hydroxylated wurtzite ZnO(0001) surface with 5.6 OH per nm² in bridge sites, surface O atom (bonded to 2 Zn, and to In of the adsorbate; 0.2 Å above the adsorbate-free surface's top heavy atom) beside the adsorbed product of the step O-InEt2* + H2O → O-InEt(OH)* + C2H6 (earlier: InEt3 binds at O-H and loses Et as C2H6), θ = 0.92 nm⁻² by r2SCAN+rVV10 (remark: the slab has an unscreened polarization field; the product may have lower forms) => shortest bond length O-Zn 1.97 Å, longest bond length O-Zn 2.10 Å, bond length O-In (to the adsorbate) 2.01 Å